First-principles data

Calculations on an ordered monolayer of the phosphonic acid C8H19O3P (R-PO(OH)2 → RPO3H* + ½ H2, R = octyl) on bare CoSi2(111), ending in a Si-Co-Si trilayer (3.28 molecules per nm², 2 per cell) with rev-vdW-DF2 (remark: this kind of calculation missed its lab check; such tilts were far too large; includes a rearrangement of the surface) yield an average cant angle of the tails, measured from the surface normal of 52.5 degrees.
With rev-vdW-DF2, we obtain for an ordered monolayer of the thiol C12H26S (R-SH → RS* + H*, R = dodecyl, H* on a surface anion) on bare tetragonal SrTiO3(001), SrO-ended (4.95 molecules per nm², 3 per cell) (remark: this kind of calculation missed its lab check; such tilts were far too large; protons moved, so the layer isn't quite the equation's product) an average cant angle of the tails, measured from the surface normal of 31 degrees.
Calculations on an ordered monolayer of the carboxylic acid C13H26O2 (R-COOH → RCOO* + ½ H2, R = dodecyl) on clean Re(0001) single-crystal surface (4.36 molecules per nm², 2 per cell) with rev-vdW-DF2 (remark: this kind of calculation missed its lab check; such tilts were far too large) yield an average cant angle of the tails, measured from the surface normal of 41.5 degrees.
Calculations on an ordered monolayer of the carboxylic acid C12H22O2 (R-COOH → RCOO* + ½ H2, R = undec-10-enyl) on adsorbate-free RuAl(110) (3.19 molecules per nm², 2 per cell) with rev-vdW-DF2 (remark: this kind of calculation missed its lab check; r2SCAN+rVV10's magnetism here may be an artefact; such tilts were far too large) yield an average cant angle of the tails, measured from the surface normal of 56.5 degrees.
With rev-vdW-DF2, we obtain for an ordered monolayer of the amine C18H39N (R-NH2 → RNH2*, R = octadecyl) on bare rutile TiO2(110) (5.23 molecules per nm², 2 per cell) (remark: this kind of calculation missed its lab check; sensitive to the slab's thickness; such tilts were far too large; not every molecule is bonded to the surface) an average cant angle of the tails, measured from the surface normal of 26 degrees.
With rev-vdW-DF2, we obtain for an ordered monolayer of the sulfonic acid C18H38O3S (R-SO3H → RSO3* + H*, R = octadecyl, H* on a surface anion) on clean (001) surface of monoclinic ZrO2 (2.48 molecules per nm², 2 per cell) (remark: this kind of calculation missed its lab check; such tilts were far too large; includes a rearrangement of the surface) an average cant angle of the tails, measured from the surface normal of 62.5 degrees.
With rev-vdW-DF2, we obtain for an ordered monolayer of the aminosilane C10H12F5NSi (O-H* + R-SiMe2(NMe2) → O-SiMe2R* + HNMe2, R = pentafluorophenyl) on α-quartz SiO2(0001) surface with a geminal silanol density of 9.7 nm⁻² (3.25 molecules per nm², 2 per cell) (remark: this kind of calculation missed its lab check; such tilts were far too large; includes a rearrangement of the surface) an average cant angle of the tails, measured from the surface normal of 27 degrees.
With rev-vdW-DF2, we obtain for an ordered monolayer of the carboxylic acid C5H10O2 (R-COOH → RCOO* + H*, R = butyl, H* on a surface anion) on uncoated hexagonal La2O3 (0001) (3.74 molecules per nm², 2 per cell) (remark: this kind of calculation missed its lab check; such tilts were far too large; includes a rearrangement of the surface) an average cant angle of the tails, measured from the surface normal of 64 degrees.
Calculations on an ordered monolayer of the phosphonic acid C4H11O3P (R-PO(OH)2 → RPO3H* + H*, R = butyl, H* on a surface anion) on bare AlN(10-10) (2.59 molecules per nm², 2 per cell) with rev-vdW-DF2 (remark: this kind of calculation missed its lab check; such tilts were far too large; protons moved, so the layer isn't quite the equation's product) yield an average cant angle of the tails, measured from the surface normal of 86.5 degrees.
Calculations on an ordered monolayer of the alkyne C20H38 (Si-H* + R-C≡CH → Si-CH=CHR*, R = octadecyl) on (110)-oriented silicon passivated with one hydrogen atom on each topmost atom (4.79 molecules per nm², 2 per cell) with rev-vdW-DF2 (remark: this kind of calculation missed its lab check; such tilts were far too large) yield an average cant angle of the tails, measured from the surface normal of 35 degrees.
With rev-vdW-DF2, we obtain for an ordered monolayer of the phosphonic acid C12H24F3O3P (R-PO(OH)2 → RPO3H* + ½ H2, R = 12,12,12-trifluorododecyl) on clean Rh(111) single-crystal surface (4.6 molecules per nm², 2 per cell) (remark: this kind of calculation missed its lab check; such tilts were far too large) an average cant angle of the tails, measured from the surface normal of 32.5 degrees.
Calculations on an ordered monolayer of the phosphonic acid C4H11O3P (R-PO(OH)2 → RPO3H* + H*, R = butyl, H* on a surface anion) on bare rutile GeO2(110) (4.2 molecules per nm², 3 per cell) with rev-vdW-DF2 (remark: this kind of calculation missed its lab check; sensitive to the slab's thickness; such tilts were far too large; not every molecule is bonded to the surface; protons moved, so the layer isn't quite the equation's product) yield an average cant angle of the tails, measured from the surface normal of 52 degrees.
With rev-vdW-DF2, we obtain for an ordered monolayer of the carboxylic acid C13H10O2 (R-COOH → RCOO* + H*, R = biphenyl-4-yl, H* on a surface anion) on clean wz-ZnO(10-10) surface (3.98 molecules per nm², 2 per cell) (remark: this kind of calculation missed its lab check; such tilts were far too large) an average cant angle of the tails, measured from the surface normal of 34 degrees.
With rev-vdW-DF2, we obtain for an ordered monolayer of the sulfonic acid C12H26O3S (R-SO3H → RSO3* + H*, R = dodecyl, H* on a surface anion) on bare GaN(10-10) (4.06 molecules per nm², 2 per cell) (remark: this kind of calculation missed its lab check; such tilts were far too large) an average cant angle of the tails, measured from the surface normal of 44.5 degrees.